- CeOBr (space group P63/mmc): r2SCAN+rVV10 maximum magnetic moment on an individual atom 0.89 μ_B, μ_0M_s 0.00 T, energy gain of the FM state over the most stable alternative spin configuration -1 meV per magnetic atom
- half-Heusler LuNiBi (space group F-43m): r2SCAN calculated density 11.47 g cm⁻³, ΔE vs. competing phases -83 meV per atom, cohesive energy of the solid 4.45 eV atom⁻¹
- Eu$_3$AsN (space group #221): r2SCAN V/N 24 Å³ per atom
- Sr-Pt-Pb compound Sr$_3$PtPb (space group #62): r2SCAN net spin moment 0.0 μB/atom
- LuHCl$_2$ (space group #194): HSE06 calculated smallest valence-to-conduction band separation at the same k-point 5.38 eV
- Ca-Ni-Sn compound Ca$_2$NiSn$_2$ (space group #59): r2SCAN V/N 25 Å³ per atom
- magnesium vanadium nickel antimonide Mg$_2$VNi$_3$Sb$_3$ (space group #44): r2SCAN calculated density 6.77 g cm⁻³, ΔE vs. competing phases -49 meV per atom, cohesive energy of the solid 3.73 eV atom⁻¹
- potassium zinc actinium telluride K$_2$ZnAc$_2$Te$_5$ (space group #63): the learned potential PET-MAD, at its own relaxed structure and not DFT's MLIP-relaxed volume 39.20 Å³ per atom, formation energy from a machine learning potential at its own optimized geometries -1.454 eV atom⁻¹, MLIP energy above competing phases (MLIP-relaxed structures) 58 meV per atom